Simulation summary

Crystal  Space group  Case  Theory  Remark  Result
Be+Zr co-substituted GaN in the zinc blende structure (cation site fractions: Be 8.33%, Zr 8.33%)  -  unstressed, disorder represented by a single Ga₄₀Be₄Zr₄N₄₈ quasirandom cell  r2SCAN+rVV10  not checked against measurements  total energy relative to the wurtzite structure 8.3 meV per formula unit
CH₃C(CH₂)N* → CH₃C(CH)N* + H*, Al/Cu-terminated θ-CuAl₂(101)  -  -  harmonic transition-state theory on RPBE//rev-vdW-DF2  the surface itself rearranges  lg(k_fwd/s⁻¹) at 200 °C 0.1; lg(k_fwd/s⁻¹) at 300 °C 2.3; lg(k_fwd/s⁻¹) at 400 °C 3.9; log10 k_b (s⁻¹ per site, unit coverages) at 300 °C 2.3
bare wurtzite ZnO(101̄0)  -  ordered monolayer of the thiol C12H23F3S (R-SH → RS* + H*, R = 12,12,12-trifluorododecyl, H* on a surface anion), areal density 2.98 nm⁻², 1-molecule supercell  BEEF-vdW on rev-vdW-DF2 geometries  this kind of calculation missed its lab check; such changes were mostly too negative  coating-induced work function change Δφ from the vacuum level shift under flat-band conditions -0.48 eV
the reaction Al(C2H5)2* → Al(C2H5)* + C2H5* on Al-terminated Ni2Al3(10-11)  -  -  r2SCAN+rVV10//rev-vdW-DF2  the same calculation in rev-vdW-DF2 missed its lab check; the saddle has no imaginary mode on a rigid slab  E_a from the adsorbed reactant 0.07 eV
Ir(111) (clean)  -  band of the bend of IrH bonded to 9 Ir (the lower in wavenumber of 2 such; one mode per cell) at the reacting site after the step H2O → OH* + H* (H2O dissociates at a bond to H), in-plane cell area of 1.0 nm²  r2SCAN+rVV10  such values missed their lab check in r2SCAN+rVV10; the product may have lower forms  ω_harm 402 cm-1; harmonic frequency ω of the deuterated analog (D for H) 286 cm-1
the gas-phase ligand exchange IrCl(CO)3 + SiH3N(CH3)2 → Ir(N(CH3)2)(CO)3 + SiH3Cl  -  -  PW6B95-D3(BJ)//ωB97X-D3(BJ)  not checked against measurements  enthalpy change from reactants to products at 298 K 52.9 kJ/mol
reaction SiH3Cl* → SiH2Cl* + H* on Si-terminated PtSi(011) (axes b < a < c) precovered with 4.4 PF3 per nm²  -  in-plane cell area 1.58 nm²  RPBE//rev-vdW-DF2  the layer rearranges into a lower form than its reference; the layer has a lower arrangement that the search missed; counts from the reactant's rearranged layer; the search may have missed a lower arrangement of the layer; the reactant is unbound in this method, so this means little  E_a from the adsorbed reactant 0.37 eV
interstitial O atom in the vicinity of the a-Al₂O₃/a-In₃GaZn₂O₈ interface  -  2.6 Å into the amorphous In3GaZn2O8 from interface 2, bonded to 1 O + 1 Zn at charge +1, bonded to 1 Ga + 1 In + 1 Zn at charge -2, Fermi level at the VBM of amorphous In3GaZn2O8, against O2 molecules  DFT-r2SCAN  one site in one model; its depth differs with its charge; not checked against measurements  defect formation energy E_f for q = -1 1.21 eV; defect formation energy E_f for q = -2 1.75 eV
reaction Ru(cymene)(chd)* → Ru(cymene)* + chd* on Ru(10-11)  -  chd: 1,3-cyclohexadiene, cymene: p-cymene  RPBE//rev-vdW-DF2  this method puts whole depositions too far uphill  reaction energy relative to isolated adsorbed species, without coadsorbate interactions -3.01 eV
amorphous oxide of In and Ga in the atomic ratio 2:1  -  O atom (bonded to 3 In and 1 Ga; 3.91 Å from the defect) at an O vacancy (charge 0; the missing O was bonded to 2 In and 1 Ga; nearest metals Ga at 1.7 Å, In at 1.9 Å, In at 2.4 Å, In at 3.0 Å and Ga at 3.1 Å)  LAK on r2SCAN geometries  such values missed their lab check; a learned potential made the glass  electric quadrupole coupling constant C_Q of the O-17 nucleus 1.64 MHz
cleavage of the B–N bond between B(NH₂)(OH) and NHB(NH₂)₂ by H₃PO₄ (aq), cluster model of BN  -  with 3 extra explicit water molecules and 1 M etchant, via an associative route  ωB97M-V/SMD//B3LYP-D4  this method missed its lab check; probably overstates the barrier, as another protonated group would leave first  Gibbs free energy barrier at 25 °C (largest rise from the reactants or any preceding minimum) 48.6 kJ/mol; lg(k/s⁻¹) per bond from Eyring theory at 25 °C and c(etchant) = 1 mol/L 4.3
magnesia  No. 225  nickel on the magnesium site, charge +1, spin 1/2, about D4h symmetry, nucleus: O with 5 Mg at 2.09 to 2.11 Å and 1 Ni at 2.13 Å, 2.13 Å from the atom with the most spin, mean of 2 alike  PBEsol on HSE06 geometries  -  ¹⁷O Fermi contact term -45.6 MHz; ¹⁷O dipolar hyperfine coupling T (A∥ = a_iso + 2T) -19.2 MHz; oxygen-17 quadrupole coupling constant (QCC) -2.60 MHz; Voronoi atomic spin population ρ 0.116 electrons
amorphous In-Zn oxide (In:Zn = 2:1)  -  O atom (of a hydroxyl; neighbours Zn at 2.02 Å (which has 4 O), Zn at 2.09 Å (4 O), In at 2.33 Å (6 O); H at 0.967 Å; 0.97 Å from the defect) at interstitial H (charge +1; as a hydroxyl; nearest metals Zn at 2.4 Å, Zn at 2.5 Å, Zn at 2.5 Å, In at 2.8 Å and Zn at 2.9 Å), 1 eV broadening, energy scale calibrated to ZnO's measured peak  r2SCAN with half a core hole  such values missed their lab check; a learned potential made the glass  O K-edge onset energy (σ = 0.25 Mb) 533.54 eV; center of mass of the O K-edge XAS spectrum between 528 and 548 eV 539.79 eV; position of the only O K-edge absorption peak 539.2 eV
amorphous In-Ga oxide (In:Ga = 1:5)  -  Ga atom (bonded to 4 O; 3.76 Å from the defect) at interstitial H (charge +1; as a hydroxyl; nearest metals Ga at 2.4 Å, Ga at 2.5 Å, Ga at 2.6 Å, In at 2.8 Å and Ga at 2.8 Å)  HSE06 on r2SCAN geometries  such values missed their lab check; a learned potential made the glass  nuclear quadrupole coupling constant C_Q of ⁷¹Ga -21.2 MHz
Rh(111) (clean surface)  -  surface Rh atom (bonded to 9 Rh, and to Si of the adsorbate; level with the adsorbate-free surface's top heavy atom; one of 2 alike) beside the adsorbed product of the step SiH2Cl* → SiH2* + Cl* (earlier: SiH2Cl2 dissociates at its bond to Cl), at a coverage of 1.01/nm²  r2SCAN+rVV10  the product may have lower forms  smallest bond length d(Rh–Rh) 2.62 Å; d_max(Rh–Rh) 2.80 Å; length of the Rh-Si bond to the adsorbed species 2.28 Å
alpha-Al2O3  R-3c  F on O's site next to a vacancy of O, net spin 0 μB at charge +1 and 1 μB at charge 0, in a metastable form at charge +1  DFT-HSE06  -  (+/0) donor level above the valence band 6.67 eV; donor ionization energy (+/0) 1.45 eV